Relaxed structures from a DFT study of these cases:
- P on Si's site with added H near the interface of HfO2/SiO2 on Si(001)
- P on Si's site near the interface of HfO2/SiO2 on Si(001)

They can include metastable forms and reference structures, such as a clean host or a free molecule. Learned potentials proposed many of the starting structures, and made any amorphous part.

A periodic cell (H5Hf33O130PSi121, charge +1, net moment 1 μB), relaxed in HSE06:
290
Lattice="10.8885 0 0 0 10.8885 0 1.0762 -0.3654 37.9438" pbc="T T T"
O 2.819 2.758 0.169
O 8.278 8.152 0.216
Si 9.435 9.289 0.25
Si 4.005 3.872 0.28
Si 1.565 1.752 0.414
Si 1.973 7.072 0.365
Si 4.062 9.42 0.403
Si 7.171 6.998 0.482
Si 7.481 1.824 0.567
Si 9.142 3.602 0.605
Si 0.206 8.168 1.53
Si 2.792 0.08 1.607
Si 5.639 2.806 1.646
Si 8.455 0.044 1.699
Si 3 5.489 1.706
Si 5.593 8.222 1.717
Si 0.065 2.788 1.838
Si 8.271 5.414 1.787
Si 4.228 1.41 2.961
Si 1.519 4.191 3.045
Si 9.742 6.825 2.98
Si 1.485 9.562 2.979
Si 6.989 9.605 3.016
Si 6.881 4.141 3.141
Si 4.304 6.839 3.109
Si 9.743 1.326 3.176
Si 2.88 2.772 4.349
Si 8.352 8.2 4.336
Si 5.583 0.058 4.354
Si 8.302 2.742 4.407
Si 0.17 5.519 4.413
Si 2.868 8.223 4.358
Si 0.212 -0.021 4.472
Si 5.603 5.507 4.517
Si 6.928 1.403 5.741
Si 9.679 4.129 5.741
Si 1.519 6.882 5.748
Si 4.231 9.584 5.733
Si 1.554 1.412 5.763
Si 4.197 4.12 5.767
Si 7.009 6.887 5.786
Si 9.678 9.53 5.758
Si 8.303 0.035 7.062
Si 2.895 0.056 7.13
Si 5.583 2.769 7.093
Si 11.039 2.766 7.096
Si 2.856 5.508 7.096
Si 8.35 5.497 7.13
Si 5.6 8.242 7.114
Si 11.036 8.193 7.12
Si 9.648 1.391 8.428
Si 6.937 4.138 8.44
Si 1.492 4.162 8.445
Si 4.257 1.429 8.481
Si 9.704 6.849 8.513
Si 4.223 6.855 8.455
Si 1.496 9.567 8.454
Si 6.968 9.612 8.468
Si 10.976 0.007 9.785
Si 5.634 0.092 9.838
Si 2.877 2.829 9.774
Si 8.283 2.762 9.776
Si 5.586 5.494 9.807
Si 2.857 8.213 9.813
Si 8.309 8.229 9.818
Si 11.066 5.491 9.872
Si 1.492 1.411 11.001
Si 9.642 4.094 11.126
Si 4.265 9.576 11.111
Si 6.952 1.48 11.241
Si 4.211 4.185 11.197
Si 6.937 6.864 11.152
Si 9.62 9.576 11.235
Si 1.527 6.876 11.252
Si 2.88 0.101 12.317
Si 11.028 2.696 12.37
Si 8.314 5.508 12.467
Si 5.591 8.223 12.528
Si 8.232 0.052 12.607
Si 5.521 2.825 12.589
Si 2.955 5.577 12.639
Si 11.001 8.215 12.599
Si 1.485 4.079 13.668
Si 1.65 9.599 13.707
Si 9.831 1.254 13.812
Si 4.136 1.38 13.826
Si 6.746 4.447 13.814
Si 9.662 6.738 13.922
Si 6.738 9.687 13.97
Si 4.298 7.011 14.1
H 7.628 3.276 14.753
Si 2.536 2.544 15.012
Si 0.557 0.173 15.108
Si 10.899 5.145 15.06
Si 3.218 8.831 15.242
O 7.591 8.925 15.168
Si 4.933 10.549 15.182
Si 8.967 2.693 15.347
P 6.081 6.043 15.252
Si 8.111 7.449 15.543
O 1.475 1.439 15.577
O 9.833 4.027 15.682
H 0.773 5.805 16.138
O 3.098 3.298 16.328
H 5.362 0.106 16.537
O 11.124 10.276 16.503
O 8.489 1.944 16.693
O 5.463 5.608 16.678
O 2.393 8.679 16.674
O 8.632 7.488 17.077
Si 1.168 9.389 17.51
O 6.799 3.623 17.657
Si 2.783 3.326 17.915
Si 5.6 4.651 18.013
Si 8.061 2.677 18.085
O 10.264 5.802 18.119
O 11.037 8.281 18.093
O 1.292 3.956 18.155
Si 9.755 7.316 18.264
O 4.117 4.133 18.423
O 2.828 1.845 18.539
O 9.44 3.384 18.581
O 1.848 10.278 18.673
Si 10.726 4.396 18.776
O 7.416 1.631 19.104
O 6.143 5.498 19.263
Si 2.121 0.763 19.515
O 9.025 7.616 19.688
O 0.669 1.378 19.922
O 6.756 10.079 19.994
O 9.227 0.314 20.343
Si 7.612 0.55 20.293
O 10.899 4.641 20.338
O 2.995 0.538 20.843
Si 6.469 5.166 20.822
Si 10.466 1.056 21.051
O 7.902 4.505 21.111
Si 9.243 7.946 21.269
Hf 6.055 8.8 21.326
O 5.328 4.165 21.417
O 6.445 6.647 21.493
O 10.405 8.929 21.578
O 7.213 1.136 21.724
O 3.292 5.743 21.665
O 4.208 8.206 21.833
O 10.069 2.396 21.936
Hf 9.774 4.441 21.894
O 9.382 6.553 22.132
O 1.613 7.703 22.126
O 7.907 8.538 22.076
O 2.927 3.119 22.151
Si 3.938 4.358 22.194
O 11.089 0.26 22.315
Si 3.071 7.182 22.356
O 5.449 10.252 22.599
Hf 3.197 1.024 22.77
Hf 0.748 9.219 23.114
O 11.332 4.799 23.189
O 2.642 9.946 23.273
Hf 7.616 6.627 23.361
Hf 6.633 0.816 23.589
O 4.948 1.917 23.589
O 1.639 1.808 23.709
O 3.881 4.587 23.846
O 6.512 4.997 23.83
Hf 10.486 1.521 23.964
O 8.901 4.844 23.976
O 3.395 7.209 24.03
O 5.915 7.6 24.042
O 8.457 1.969 24.054
Hf 1.893 3.814 24.202
Hf 4.474 9.188 24.151
O 11.511 7.813 24.648
O 10.683 10.587 24.73
Hf 10.465 6.027 24.756
O 8.766 7.431 24.808
O 6.252 10.128 24.928
Hf 7.536 3.593 25.037
Hf 5.076 5.903 24.996
O 3.748 0.314 25.07
O 11.055 3.037 25.267
O 1.414 5.469 25.483
O 6.612 1.656 25.564
Hf 4.573 2.172 25.723
O 2.754 2.993 25.908
O 5.615 3.992 25.93
Hf 2.191 7.304 26.022
O 3.739 8.761 26.037
O 6.729 6.254 26.331
O 3.791 6.017 26.512
O 8.636 9.76 26.538
O 9.825 5.988 26.627
Hf 8.329 7.572 26.808
Hf 10.556 10.419 26.797
Hf 6.853 10.627 26.795
O 1.485 0.761 26.859
O 8.014 3.746 26.929
O 1.306 9.106 26.877
Hf 3.043 10.458 26.922
O 9.956 1.446 27.054
Hf 0.963 2.697 27.181
O 4.716 0.881 27.36
O 6.538 8.8 27.582
Hf 6.537 4.91 27.909
O 9.999 7.924 28.038
O 1.977 6.894 28.074
O 7.287 1.126 28.212
O 10.413 3.901 28.215
O 2.268 3.772 28.331
Hf 8.9 2.486 28.396
O 4.935 3.669 28.468
Hf 3.405 5.455 28.502
O 8.049 6.166 28.555
Hf 9.982 5.844 28.765
O 5.242 6.383 28.857
O 2.793 9.71 28.88
O 10.649 10.319 28.872
Hf 0.858 8.501 28.983
Hf 5.616 1.876 29.217
O 0.942 1.855 29.361
O 7.32 3.457 29.42
Hf 5.785 8.322 29.408
O 5.421 10.473 29.655
O 3.75 1.504 29.911
O 11.095 6.926 30.12
Hf 2.37 2.962 30.217
O 9.293 1.868 30.284
O 2.914 5.098 30.383
O 7.395 8.208 30.388
Hf 3.627 10.362 30.531
Hf 10.91 0.475 30.592
O 9.558 4.648 30.76
O 4.427 8.478 30.908
O 0.922 9.353 30.889
O 5.868 2.491 31.255
Hf 7.944 3.238 31.41
O 1.957 0.847 31.609
O 1.075 3.684 31.671
Si 10.598 4.496 31.975
Si 7.73 8.4 31.954
O 3.519 3.382 32.071
O 7.082 4.917 32.093
Hf 11.177 7.859 32.144
O 9.188 7.833 32.206
O 9.894 0.087 32.285
O 2.414 7.212 32.267
O 7.483 9.942 32.339
Si 4.839 2.593 32.519
Hf 2.533 5.187 32.465
O 7.831 1.701 32.639
O 11.258 5.809 32.624
O 3.224 9.839 32.706
O 6.52 7.583 32.765
Si 8.427 0.242 32.935
O 4.26 1.116 32.893
Si 2.751 0.472 32.999
O 4.74 5.95 32.954
Hf 4.071 7.954 32.969
O 9.78 3.596 33.086
Si 6.387 5.935 33.099
O 5.432 3.308 33.857
O 11.193 8.714 33.934
O 1.922 0.782 34.314
O 2.442 5.215 34.428
O 7.191 5.835 34.514
O 8.271 0.071 34.56
Si 9.986 3.44 34.743
O 3.426 7.626 34.826
O 11.507 2.884 35.092
O 3.482 2.523 35.344
O 8.793 2.511 35.267
O 9.63 4.909 35.302
O 9.263 7.46 35.254
Si 1.95 1.95 35.445
Si 5.105 2.789 35.379
Si 2.446 6.468 35.44
Si 10.754 8.141 35.363
O 6.198 1.573 35.525
Si 8.483 6.06 35.477
Si 7.81 1.249 35.559
O 11.832 7.001 35.742
O 5.418 3.795 36.626
O 10.785 9.226 36.605
O 1.849 1.263 36.909
O 2.861 5.905 36.911
O 7.85 6.01 36.973
O 8.134 0.804 37.07
H 5.779 9.628 37.136
H 10.701 3.658 37.221
O 4.044 7.929 37.893

A periodic cell (H5Hf33O130PSi121), relaxed in HSE06:
290
Lattice="10.8885 0 0 0 10.8885 0 1.0762 -0.3654 37.9438" pbc="T T T"
O 2.922 2.623 0.146
O 8.393 8.012 0.216
Si 4.079 3.767 0.291
Si 9.514 9.186 0.273
Si 1.647 1.644 0.412
Si 2.055 6.975 0.361
Si 4.169 9.3 0.427
Si 7.256 6.892 0.504
Si 7.556 1.717 0.563
Si 9.232 3.485 0.618
Si 0.303 8.065 1.543
Si 2.884 10.85 1.612
Si 5.727 2.696 1.655
Si 3.072 5.375 1.705
Si 8.53 10.821 1.706
Si 8.363 5.295 1.798
Si 5.695 8.107 1.753
Si 0.16 2.671 1.853
Si 4.335 1.281 2.973
Si 9.851 6.698 2.991
Si 1.602 9.431 3.001
Si 7.101 9.48 3.048
Si 1.625 4.061 3.065
Si 4.41 6.693 3.115
Si 9.848 1.19 3.182
Si 6.993 4.004 3.158
Si 2.995 2.641 4.369
Si 8.421 2.602 4.427
Si 0.281 5.39 4.433
Si 2.991 8.077 4.373
Si 8.472 8.069 4.362
Si 5.698 10.818 4.379
Si 5.712 5.361 4.53
Si 0.324 10.734 4.486
Si 4.368 9.425 5.748
Si 1.68 1.267 5.778
Si 7.062 1.256 5.773
Si 4.327 3.968 5.799
Si 9.81 3.979 5.762
Si 1.654 6.73 5.77
Si 7.13 6.73 5.794
Si 9.81 9.389 5.789
Si 0.29 2.617 7.126
Si 5.716 2.613 7.13
Si 8.476 5.342 7.141
Si 2.987 5.351 7.134
Si 0.3 8.05 7.139
Si 5.743 8.08 7.136
Si 3.029 10.782 7.13
Si 8.444 10.779 7.108
Si 4.41 1.22 8.494
Si 9.805 1.244 8.478
Si 1.658 3.972 8.496
Si 7.084 3.977 8.47
Si 4.36 6.703 8.486
Si 9.868 6.675 8.502
Si 1.648 9.424 8.484
Si 7.138 9.418 8.499
Si 3.043 2.591 9.811
Si 8.432 2.607 9.826
Si 5.733 5.34 9.826
Si 8.532 8.06 9.839
Si 11.152 10.752 9.842
Si 0.316 5.318 9.879
Si 3.003 8.075 9.854
Si 5.784 10.763 9.861
Si 1.663 1.219 11.127
Si 7.125 6.721 11.13
Si 7.112 1.248 11.239
Si 4.395 3.949 11.182
Si 9.784 3.966 11.178
Si 1.63 6.739 11.244
Si 4.409 9.413 11.202
Si 9.842 9.405 11.297
Si 11.154 2.544 12.436
Si 3.056 -0.087 12.501
Si 3.061 5.365 12.485
Si 8.428 5.363 12.516
Si 5.794 8.029 12.535
Si 5.764 2.617 12.596
Si 8.43 10.755 12.636
Si 11.196 8.047 12.722
P 4.892 6.196 13.545
Si 1.6 3.993 13.693
Si 9.944 1.123 13.929
Si 4.366 1.276 13.927
Si 7.24 3.897 13.903
Si 1.934 9.328 13.948
Si 9.662 6.699 14.004
Si 7.03 9.44 14.056
H 6.559 4.56 15.038
Si 2.697 2.482 15.055
Si 10.963 5.087 15.064
Si 0.739 0.033 15.178
Si 8.868 2.77 15.169
Si 5.258 10.471 15.282
Si 8.085 7.844 15.47
O 1.681 1.308 15.55
O 9.968 3.903 15.665
Si 5.025 6.874 15.683
Si 3.552 8.781 15.677
O 6.641 7.145 15.85
H 0.871 5.723 16.136
O 3.038 3.308 16.412
O 8.128 2.192 16.516
H 5.79 0.091 16.579
O 11.251 10.295 16.644
O 4.741 5.763 16.828
O 8.835 8.087 16.92
O 2.625 8.902 17.046
O 6.406 3.811 17.627
Si 1.256 9.467 17.724
Si 7.728 2.89 17.924
O 10.02 5.967 17.934
Si 2.543 3.395 17.951
O 1.02 4.001 18.064
Si 5.196 4.813 18.057
Si 9.74 7.543 18.165
O 11.176 8.279 18.229
O 9.115 3.595 18.437
O 2.609 1.918 18.583
O 3.784 4.219 18.623
Si 10.446 4.543 18.601
O 7.199 1.818 19.007
O 1.731 10.353 18.978
O 5.875 5.653 19.263
O 8.953 7.8 19.59
Si 1.975 0.91 19.66
O 11.405 1.541 20.008
O 6.574 10.295 19.967
Si 7.402 0.797 20.241
O 10.645 4.801 20.172
O 9.018 0.55 20.327
Si 6.302 5.341 20.791
O 2.876 0.768 20.98
Si 10.26 1.236 21.073
O 7.754 4.724 21.104
Si 9.149 8.119 21.173
Hf 5.936 8.992 21.284
O 5.205 4.321 21.441
O 6.288 6.835 21.452
O 10.31 9.095 21.511
O 3.181 5.922 21.637
O 6.997 1.37 21.684
Hf 9.661 4.627 21.808
O 4.097 8.399 21.886
O 9.911 2.589 21.959
O 7.8 8.705 21.983
O 9.284 6.735 22.066
O 1.503 7.885 22.102
O 2.795 3.308 22.229
Si 3.819 4.542 22.202
O 10.828 0.411 22.349
Si 2.952 7.35 22.341
O 5.32 10.434 22.583
Hf 3.118 1.209 22.894
O 11.224 4.948 23.142
Hf 11.504 9.389 23.085
Hf 7.509 6.78 23.274
O 2.505 10.115 23.331
Hf 6.478 0.999 23.576
O 1.481 1.949 23.71
O 4.857 2.136 23.662
O 3.757 4.813 23.841
O 6.406 5.178 23.78
O 8.789 4.98 23.92
Hf 10.342 1.68 23.976
O 8.307 2.108 24.037
O 3.265 7.37 24.019
O 5.817 7.75 24.022
Hf 4.372 9.327 24.106
Hf 1.796 3.956 24.176
O 11.381 7.948 24.602
O 10.577 -0.156 24.734
Hf 10.348 6.146 24.712
O 8.644 7.529 24.774
O 6.164 10.249 24.882
Hf 7.428 3.747 24.966
Hf 4.984 6.071 24.969
O 3.672 0.498 25.116
O 10.947 3.208 25.269
O 1.306 5.614 25.45
O 6.506 1.766 25.614
O 5.542 4.17 25.847
O 2.668 3.116 25.878
Hf 2.072 7.442 25.944
Hf 4.54 2.338 25.986
O 3.646 8.867 26.002
O 6.634 6.343 26.327
O 3.675 6.143 26.492
O 8.556 9.811 26.523
O 9.728 6.092 26.601
Hf 6.74 -0.209 26.756
Hf 8.23 7.643 26.782
Hf 10.454 10.524 26.766
O 1.416 0.867 26.868
O 7.937 3.817 26.874
O 1.187 9.197 26.855
Hf 2.961 10.535 26.904
O 9.892 1.557 27.008
Hf 0.894 2.8 27.136
O 4.724 0.737 27.404
O 6.449 8.842 27.578
Hf 6.427 4.907 27.826
O 1.828 7.001 28.038
O 4.977 3.312 28.077
O 9.864 7.983 28.08
O 7.298 1.11 28.206
O 10.344 3.988 28.2
O 2.249 3.849 28.303
Hf 8.821 2.565 28.358
Hf 3.201 5.622 28.453
O 7.93 6.178 28.53
Hf 9.867 5.918 28.753
O 5.123 6.325 28.824
O 2.705 9.748 28.863
O 10.559 10.409 28.858
Hf 11.617 8.585 28.973
Hf 5.619 1.764 29.231
O 0.897 1.938 29.357
O 7.222 3.49 29.396
Hf 5.728 8.289 29.389
O 5.393 10.462 29.713
O 3.704 1.506 29.885
O 11.025 6.971 30.109
O 9.235 1.937 30.249
Hf 2.356 2.999 30.186
O 2.917 5.12 30.358
O 7.32 8.175 30.396
Hf 3.56 10.362 30.512
Hf 10.857 0.551 30.571
O 9.496 4.681 30.772
O 4.35 8.45 30.86
O 11.728 9.399 30.878
O 5.813 2.52 31.238
Hf 7.884 3.275 31.382
O 1.919 0.864 31.6
O 1.046 3.727 31.624
Si 7.681 8.424 31.949
Si 10.558 4.51 31.966
O 3.48 3.396 32.067
O 7.053 4.952 32.097
Hf 11.133 7.882 32.135
O 9.145 7.876 32.203
O 9.852 0.144 32.258
O 2.371 7.226 32.255
O 7.443 9.98 32.282
Hf 2.489 5.202 32.442
Si 4.801 2.607 32.517
O 7.783 1.734 32.613
O 11.217 5.828 32.611
O 3.194 9.848 32.673
O 6.486 7.62 32.795
Si 8.382 0.275 32.902
O 4.228 1.126 32.879
Si 2.722 0.481 32.982
O 4.721 5.969 32.95
Hf 4.035 7.959 32.956
O 9.795 3.58 33.086
Si 6.366 5.962 33.117
O 5.415 3.3 33.857
O 11.174 8.7 33.941
O 1.915 0.763 34.313
O 2.438 5.2 34.399
O 8.247 0.063 34.519
O 7.183 5.843 34.523
Si 10 3.415 34.742
O 3.406 7.618 34.811
O 11.521 2.857 35.103
O 3.49 2.503 35.347
O 8.81 2.478 35.261
O 9.632 4.882 35.295
O 9.263 7.434 35.263
Si 5.114 2.763 35.383
Si 2.449 6.44 35.431
Si 10.757 8.106 35.372
O 6.212 1.549 35.515
Si 1.963 1.918 35.46
Si 8.487 6.032 35.488
Si 7.822 1.221 35.558
O 11.831 6.954 35.726
O 5.451 3.751 36.635
O 10.823 9.171 36.625
O 1.898 1.203 36.912
O 2.888 5.859 36.884
O 8.175 0.743 37.05
O 7.878 5.947 36.989
H 10.782 3.544 37.231
H 5.9 9.504 37.164
O 4.167 7.8 37.894

A periodic cell (H5Hf33O130PSi121, charge +1, net moment 1 μB), relaxed in HSE06:
290
Lattice="10.8885 0 0 0 10.8885 0 1.0762 -0.3654 37.9438" pbc="T T T"
O 2.92 2.629 0.17
O 8.393 8.018 0.24
Si 4.079 3.771 0.28
Si 2.058 6.974 0.345
Si 9.515 9.189 0.26
Si 1.645 1.646 0.403
Si 4.173 9.304 0.416
Si 7.558 1.719 0.547
Si 7.257 6.891 0.494
Si 9.236 3.488 0.607
Si 0.306 8.066 1.54
Si 2.887 10.852 1.61
Si 5.731 2.698 1.652
Si 3.073 5.377 1.704
Si 5.696 8.109 1.75
Si 8.532 10.825 1.703
Si 8.367 5.294 1.796
Si 0.158 2.672 1.853
Si 4.338 1.284 2.964
Si 9.854 6.699 2.981
Si 1.603 9.433 2.991
Si 7.103 9.481 3.038
Si 1.626 4.062 3.055
Si 4.409 6.697 3.108
Si 9.847 1.192 3.178
Si 6.994 4.006 3.151
Si 2.997 2.642 4.367
Si 8.421 2.606 4.43
Si 0.281 5.39 4.431
Si 2.99 8.081 4.374
Si 8.475 8.07 4.36
Si 5.701 10.821 4.377
Si 5.71 5.363 4.527
Si 0.324 10.735 4.484
Si 4.371 9.428 5.741
Si 1.681 1.267 5.771
Si 7.064 1.255 5.769
Si 4.329 3.969 5.793
Si 9.813 3.979 5.758
Si 1.655 6.729 5.765
Si 7.132 6.73 5.785
Si 9.813 9.389 5.783
Si 0.292 2.615 7.127
Si 5.716 2.613 7.13
Si 8.477 5.344 7.14
Si 2.989 5.351 7.135
Si 0.298 8.049 7.141
Si 5.745 8.081 7.135
Si 3.03 10.784 7.131
Si 8.448 10.78 7.109
Si 4.408 1.223 8.491
Si 9.807 1.244 8.477
Si 1.657 3.973 8.491
Si 7.087 3.976 8.464
Si 4.363 6.705 8.48
Si 9.863 6.677 8.5
Si 1.648 9.424 8.479
Si 7.138 9.419 8.493
Si 3.04 2.594 9.816
Si 8.434 2.607 9.83
Si 5.735 5.34 9.826
Si 8.528 8.063 9.847
Si 11.154 10.75 9.847
Si 0.315 5.319 9.879
Si 3.006 8.075 9.855
Si 5.784 10.764 9.859
Si 1.673 1.21 11.129
Si 7.131 6.709 11.131
Si 7.117 1.24 11.236
Si 4.407 3.94 11.178
Si 9.791 3.963 11.176
Si 1.634 6.735 11.236
Si 4.417 9.407 11.195
Si 9.85 9.399 11.299
Si 11.159 2.537 12.442
Si 3.064 -0.095 12.512
Si 3.062 5.354 12.485
Si 8.44 5.36 12.525
Si 5.801 8.028 12.545
Si 5.767 2.604 12.597
Si 8.434 10.75 12.64
Si 11.205 8.039 12.728
P 4.831 6.257 13.568
Si 1.599 3.991 13.695
Si 9.936 1.129 13.931
Si 4.367 1.276 13.932
Si 7.228 3.902 13.898
Si 9.667 6.702 14.009
Si 1.937 9.324 13.952
Si 7.033 9.441 14.063
H 6.517 4.577 15.009
Si 2.696 2.485 15.068
Si 10.966 5.09 15.077
Si 0.73 0.032 15.188
Si 8.856 2.776 15.183
Si 5.261 10.475 15.292
O 1.681 1.304 15.538
Si 8.089 7.845 15.485
O 9.965 3.903 15.651
Si 5.025 6.884 15.724
Si 3.553 8.789 15.697
O 6.643 7.141 15.845
H 0.878 5.72 16.147
O 3.029 3.313 16.417
O 8.117 2.192 16.517
H 5.802 0.084 16.588
O 11.249 10.29 16.645
O 4.739 5.758 16.838
O 8.838 8.087 16.924
O 2.618 8.904 17.049
O 6.405 3.811 17.619
Si 1.249 9.466 17.739
Si 7.722 2.889 17.937
O 10.014 5.962 17.926
Si 2.536 3.394 17.964
O 1.015 4.004 18.061
Si 5.196 4.805 18.075
Si 9.738 7.536 18.179
O 11.175 8.271 18.226
O 9.116 3.59 18.427
O 2.599 1.912 18.576
O 3.782 4.213 18.629
Si 10.441 4.543 18.612
O 7.188 1.816 19.008
O 1.727 10.356 18.981
O 5.877 5.65 19.267
O 8.948 7.797 19.592
Si 1.973 0.912 19.671
O 11.403 1.543 20.01
O 6.573 10.291 19.963
Si 7.4 0.791 20.245
O 10.642 4.806 20.175
O 9.017 0.555 20.314
Si 6.306 5.341 20.8
O 2.88 0.769 20.979
Si 10.255 1.236 21.075
O 7.757 4.717 21.094
Si 9.147 8.121 21.179
Hf 5.935 8.995 21.294
O 5.206 4.322 21.441
O 6.296 6.837 21.451
O 10.316 9.094 21.497
O 3.181 5.92 21.635
O 6.999 1.364 21.685
Hf 9.658 4.627 21.82
O 4.095 8.396 21.874
O 9.908 2.59 21.957
O 7.803 8.712 21.987
O 9.279 6.735 22.065
O 1.502 7.883 22.099
O 2.797 3.306 22.228
Si 3.819 4.541 22.204
O 10.818 0.408 22.348
Si 2.952 7.349 22.339
O 5.313 10.438 22.585
Hf 3.12 1.209 22.901
O 11.225 4.95 23.141
Hf 11.503 9.387 23.083
Hf 7.51 6.788 23.283
O 2.501 10.114 23.327
Hf 6.478 1 23.581
O 1.477 1.947 23.706
O 4.858 2.139 23.664
O 3.757 4.813 23.842
O 6.407 5.182 23.778
O 8.79 4.982 23.917
Hf 10.34 1.678 23.98
O 8.306 2.11 24.036
O 3.266 7.372 24.015
O 5.816 7.755 24.018
Hf 4.368 9.33 24.11
Hf 1.795 3.955 24.176
O 11.382 7.946 24.6
O 10.578 -0.158 24.733
Hf 10.35 6.146 24.715
O 8.649 7.532 24.777
O 6.163 10.25 24.882
Hf 7.427 3.749 24.966
Hf 4.983 6.073 24.968
O 3.67 0.496 25.11
O 10.946 3.211 25.267
O 1.307 5.613 25.45
O 6.506 1.767 25.615
O 5.542 4.172 25.846
O 2.667 3.114 25.875
Hf 2.071 7.442 25.943
Hf 4.541 2.341 25.987
O 3.645 8.867 26.003
O 6.635 6.344 26.324
O 3.675 6.145 26.491
O 8.555 9.811 26.523
O 9.727 6.089 26.602
Hf 6.74 -0.211 26.756
Hf 8.23 7.644 26.784
Hf 10.453 10.524 26.765
O 1.414 0.867 26.868
O 7.936 3.817 26.874
O 1.186 9.197 26.854
Hf 2.959 10.536 26.902
O 9.89 1.557 27.003
Hf 0.893 2.801 27.133
O 4.722 0.737 27.402
O 6.45 8.839 27.578
Hf 6.426 4.908 27.824
O 1.825 6.998 28.037
O 4.975 3.311 28.074
O 9.864 7.982 28.081
O 7.296 1.107 28.206
O 10.343 3.986 28.201
O 2.248 3.848 28.302
Hf 8.819 2.563 28.354
Hf 3.2 5.621 28.449
O 7.929 6.177 28.53
Hf 9.866 5.916 28.75
O 5.122 6.324 28.824
O 2.704 9.745 28.86
O 10.558 10.408 28.857
Hf 11.617 8.585 28.969
Hf 5.618 1.761 29.226
O 0.895 1.937 29.36
O 7.219 3.488 29.395
Hf 5.728 8.287 29.387
O 5.389 10.457 29.709
O 3.704 1.503 29.888
O 11.023 6.972 30.112
O 9.231 1.934 30.249
Hf 2.355 2.997 30.182
O 2.915 5.121 30.357
O 7.32 8.175 30.396
Hf 3.557 10.359 30.508
Hf 10.854 0.551 30.567
O 9.493 4.677 30.777
O 4.35 8.448 30.862
O 11.733 9.399 30.876
O 5.815 2.513 31.238
Hf 7.882 3.271 31.375
O 1.92 0.863 31.603
O 1.047 3.726 31.624
Si 7.68 8.427 31.948
Si 10.559 4.509 31.966
O 3.481 3.397 32.066
O 7.054 4.948 32.1
Hf 11.131 7.88 32.123
O 9.143 7.88 32.21
O 9.853 0.141 32.259
O 2.371 7.226 32.256
O 7.44 9.982 32.282
Hf 2.488 5.202 32.433
Si 4.801 2.606 32.512
O 7.786 1.738 32.623
O 11.216 5.827 32.612
O 3.199 9.848 32.677
O 6.486 7.619 32.795
Si 8.382 0.276 32.897
O 4.228 1.131 32.893
Hf 4.037 7.959 32.948
Si 2.724 0.48 32.981
O 4.721 5.968 32.953
O 9.803 3.577 33.092
Si 6.366 5.962 33.112
O 5.415 3.301 33.855
O 11.182 8.694 33.94
O 1.917 0.763 34.315
O 2.433 5.197 34.397
O 8.25 0.061 34.519
O 7.183 5.844 34.524
Si 10.003 3.414 34.74
O 3.41 7.618 34.813
O 11.522 2.858 35.118
O 8.817 2.478 35.275
O 9.634 4.879 35.304
O 9.267 7.433 35.273
O 3.492 2.503 35.363
Si 5.116 2.763 35.373
Si 2.451 6.44 35.42
Si 10.763 8.102 35.363
Si 7.824 1.221 35.549
O 6.215 1.553 35.523
Si 1.965 1.919 35.455
Si 8.489 6.03 35.479
O 11.838 6.958 35.744
O 5.45 3.751 36.634
O 10.82 9.172 36.622
O 1.898 1.203 36.914
O 2.894 5.855 36.879
O 8.171 0.738 37.048
O 7.88 5.948 36.987
H 10.802 3.561 37.232
H 5.903 9.508 37.154
O 4.169 7.803 37.901
